Simulation summary

## rhombohedral LaAlO3 (space group No. 167), Sn replacing Al, charge -1, atom: Sn with 6 O at 2.11 to 2.20 Å, part of the defect
HSE06 ΔSCF on r²SCAN geometries results
remark: such values missed their lab check, which had only other elements
ΔE_B(Sn 3d) relative to Sn_Al (q = +1): -1.78 eV

## m-HfO2, Sn-Li pair (Sn_Hf–Li_i), charge +1, atom: Sn with 7 O at 2.05 to 2.53 Å and 1 Li at 2.41 Å, part of the defect
r²SCAN ΔSCF results
remark: such values missed their lab check, which had only other elements
ΔE_B(Sn 3d) relative to Sn_Hf (q = 0): 0.24 eV
initial-state contribution to the Sn 3d core-level shift relative to substitutional Sn on the Hf site in charge state 0: 0.25 eV
final-state component of the Sn 3d CLS (vs. Sn_Hf with q = 0): -0.01 eV

## zinc-blende GaAs (space group No. 216), Se-Sn pair (Se_As–Sn_Ga), charge 0, atom: Sn with 3 As at 2.68 to 2.69 Å and 1 Se at 3.17 Å, part of the defect
r²SCAN ΔSCF results
remark: such values missed their lab check, which had only other elements; one k-point can split like atoms by about 0.3 eV
ΔE_B(Sn 3d) relative to Sn_Ga (q = +1): -1.34 eV
initial-state contribution to the Sn 3d core-level shift relative to substitutional Sn on the Ga site in charge state +1: -1.40 eV
final-state component of the Sn 3d CLS (vs. Sn_Ga with q = +1): 0.06 eV